HfZrTi2Te8 (space group P2/m), 2 + 2 superlattice | rev-vdW-DF2 | formation energy: -0.78 eV/atom
orthorhombic RuB2 | TM | formation energy: -0.31 eV/atom
Mo2RhCu5 (space group Amm2) | PET-OMat-S (machine-learned potential) | formation energy: 0.25 eV/atom
In3Ga3P4As2 (space group No. 21), 1/1 SL | HSE06 | formation energy: -0.39 eV/atom